{"formula": "ferroelectric orthorhombic ZrO2", "case": "Rh_Zr", "xc": "r2SCAN", "r_min(Rh–O), charge state q = -2 [Å]": 2.07, "displacement of Rh from the lattice site in charge state -2 [Å]": 0.36, "r_min(Rh–O), charge state q = -3 [Å]": 2.00, "displacement of Rh from the lattice site in charge state -3 [Å]": 0.95}
{"formula": "tetragonal perovskite TiBaO3", "case": "Rh_Ti", "xc": "DD-RSH-CAM", "remark": "the perfect host is probably unstable at 0 K", "r_min(Rh–O), charge state q = -1 [Å]": 2.04, "displacement of Rh from the lattice site in charge state -1 [Å]": 0.14, "r_min(Rh–O), charge state q = -2 [Å]": 2.09, "displacement of Rh from the lattice site in charge state -2 [Å]": 0.13, "r_min(Rh–O), charge state q = -3 [Å]": 2.23, "displacement of Rh from the lattice site in charge state -3 [Å]": 0.12}
{"formula": "sapphire (Al2O3)", "case": "Rh_Al", "xc": "DD-RSH-CAM", "r_min(Rh–O), charge state q = +1 [Å]": 1.93, "displacement of Rh from the lattice site in charge state +1 [Å]": 0.06, "r_min(Rh–O), charge state q = 0 [Å]": 1.99, "displacement of Rh from the lattice site in charge state 0 [Å]": 0.07, "r_min(Rh–O), charge state q = -1 [Å]": 2.03, "displacement of Rh from the lattice site in charge state -1 [Å]": 0.02}
{"formula": "ZnInGaO4", "sg": "R3m", "case": "Rh on Ga's site", "xc": "DD-RSH-CAM", "r_min(Rh–O), charge state q = +2 [Å]": 1.84, "displacement of Rh from the lattice site in charge state +2 [Å]": 0.01, "r_min(Rh–O), charge state q = +1 [Å]": 1.91, "displacement of Rh from the lattice site in charge state +1 [Å]": 0.07, "r_min(Rh–O), charge state q = 0 [Å]": 1.97, "displacement of Rh from the lattice site in charge state 0 [Å]": 0.03}
{"formula": "anatase TiO2", "case": "Rh_Ti", "xc": "HSE06", "r_min(Rh–O), charge state q = 0 [Å]": 1.88, "displacement of Rh from the lattice site in charge state 0 [Å]": 0.05, "r_min(Rh–O), charge state q = -1 [Å]": 2.00, "displacement of Rh from the lattice site in charge state -1 [Å]": 0.01}
{"formula": "C-type Y2O3", "case": "Rh_Y, Wyckoff 8a site, 6-fold coordinated by O, mean neighbour distance 2.28 Å", "xc": "DD-RSH-CAM", "remark": "this charge state isn't settled", "r_min(Rh–O), charge state q = +4 [Å]": 1.90, "displacement of Rh from the lattice site in charge state +4 [Å]": 0.00, "r_min(Rh–O), charge state q = +2 [Å]": 1.97, "displacement of Rh from the lattice site in charge state +2 [Å]": 0.00, "r_min(Rh–O), charge state q = +1 [Å]": 2.05, "displacement of Rh from the lattice site in charge state +1 [Å]": 0.00}
{"formula": "rutile SnO2", "case": "Rh_Sn", "xc": "DD-RSH-CAM", "r_min(Rh–O), charge state q = +2 [Å]": 1.92, "displacement of Rh from the lattice site in charge state +2 [Å]": 0.11, "r_min(Rh–O), charge state q = +1 [Å]": 1.94, "displacement of Rh from the lattice site in charge state +1 [Å]": 0.00, "r_min(Rh–O), charge state q = 0 [Å]": 1.98, "displacement of Rh from the lattice site in charge state 0 [Å]": 0.00}